DFT results

Compound, Symmetry, experiment, Method, Result
PbCsPSe₄, "Pnma, No. 62", "density = 5.226 g/cm³ (orthorhombic, calculated from the cell, X-ray)", r2SCAN+rVV10, theoretical density 5.24 g cm⁻³; formation energy with respect to competing phases -8 meV/atom; cohesive energy 3.31 eV per atom
LiAc₂O₆P, "P2/c, No. 13", -, r2SCAN+rVV10, theoretical density 6.78 g cm⁻³; formation energy with respect to competing phases 36 meV/atom; cohesive energy 6.23 eV per atom
CdLiBS₃, "P3₁, No. 144", -, r2SCAN, theoretical density 3.09 g cm⁻³; formation energy with respect to competing phases 42 meV/atom; cohesive energy 3.79 eV per atom
K₃BC₂N₂, "Imm2, No. 44", -, r2SCAN+rVV10, theoretical density 2.04 g cm⁻³; formation energy with respect to competing phases 312 meV/atom; cohesive energy 4.51 eV per atom
ZnSrPH, "P3m1, No. 156", -, r2SCAN, theoretical density 4.41 g cm⁻³; formation energy with respect to competing phases -76 meV/atom; cohesive energy 3.09 eV per atom
ThCoH₅ (thorium cobalt hydride), "R32, No. 155", -, r2SCAN, theoretical density 8.02 g cm⁻³; formation energy with respect to competing phases 15 meV/atom; cohesive energy 3.60 eV per atom
Rb₂CuRhCl₆ (rubidium copper rhodium chloride), "P-3m1, No. 164", -, r2SCAN+rVV10, theoretical density 3.79 g cm⁻³; formation energy with respect to competing phases 12 meV/atom; cohesive energy 3.40 eV per atom
ThIrAs (thorium iridium arsenide), "P6₃/mmc, No. 194", -, PBE, theoretical density 12.96 g cm⁻³; formation energy with respect to competing phases -43 meV/atom; cohesive energy 6.59 eV per atom; Fermi-level density of states 0.37 per eV per atom